According to MACE-MPA-0 (machine-learned potential), the V_{Mg}^{0} defect in MgPbI4 (space group #164) (24-atom cell, from the pure elements) (remark: doubtful: it includes the strain energy of another functional's geometry) has a defect formation enthalpy ΔH_f of 4.46 eV.